| Crystal | System | Functional | Remark | ¹⁷O quadrupolar coupling constant C_Q [MHz] |
|---|---|---|---|---|
| non-crystalline InGaZnO4 formed by cooling at 270 kelvin per picosecond | O atom (bonded to 1 In, 2 Ga and 1 Zn at 1.91 to 2.15 Å), defect-free, quenched sample 6 | HSE06 on r2SCAN geometries | such values missed their lab check; a learned potential made the glass | -2.70 |